Simulation summary

## AlI(N(CH₃)₂)2 adsorbed on the mixed Al–Sc termination of Al₃Sc(111)
r²SCAN+rVV10//rev-vdW-DF2 results
remark: the same calculation in rev-vdW-DF2 missed its lab check on binding energies; some starts fell apart, so it may be short-lived
harmonic free energy of adsorption at 10 Pa and 200 °C: -0.71 eV
harmonic free energy of adsorption at 10 Pa and 300 °C: -0.39 eV
harmonic free energy of adsorption at 10 Pa and 400 °C: -0.07 eV